Simulation summary

Compound, Theory, Result
"tetragonal In(110) covered by rhombohedral PdCoO2(0001), lattice match 2", r2SCAN+rVV10, work of separation W_sep 3.66 J/m^2; shortest interatomic distance across the interface 2.55 Å; contact potential across the interface 0.492 eV
Pnma Sb2S3(101) on P4mm BaTiO3(100), r2SCAN+rVV10, work of separation W_sep 0.617 J/m^2; shortest interatomic distance across the interface 2.14 Å; interface dipole (ID) 1.07 eV
Pnma NiSi(001) on Pm-3m Ni3Ge(100), r2SCAN+rVV10, work of separation W_sep 4.63 J/m^2; shortest interatomic distance across the interface 2.14 Å; contact potential across the interface -0.336 eV
orthorhombic CrB(021) covered by tetragonal Ta5Si3(110), r2SCAN+rVV10, work of separation W_sep 5.77 J/m^2; shortest interatomic distance across the interface 2.32 Å; contact potential across the interface -0.642 eV